{"compound": "rocksalt lithium chloride", "system": "at p = 2.5 GPa", "method": "PBE", "B_0 [GPa]": 42, "lab value": "LiCl (Fm-3m) at ambient pressure: bulk modulus 29.8 GPa"}
{"compound": "Nb2AsP", "space_group": "P-6m2", "method": "PBEsol", "B_0 [GPa]": 186}
{"compound": "Na8S3O", "space_group": "Pm-3m", "method": "PET-OMAD-S (machine-learned potential)", "B_0 [GPa]": 31}
{"compound": "LiRuGa2", "space_group": "Fm-3m", "method": "PBEsol", "B_0 [GPa]": 132}